Computed values

[PBEsol] Sr incorporated in place of Hf in a stack of (010)-oriented monoclinic HfO2 between (110)-oriented molybdenum electrodes with 5.6 additional O per nm², interface 1, 2.9 Å from the electrode's outer plane, site bound to 7 O, 9.4×10¹³ /cm² (remark: one site in one model): defect-to-electrode electron transfer (Bader charge analysis) = -0.78, atoms-in-molecules (AIM) net charge on the strontium atom = 1.52 e